DFT results

According to DFT (r2SCAN), ZrC (zirconium carbide) (Fm-3m) (fully relaxed (110)[1-10] shear deformation) (remark: not checked against measurements; approximate; only a few wavevectors were tested) has a true stress at the first instability (by a soft phonon) of 17.7 GPa and an engineering shear strain at the first instability of 10.6 %.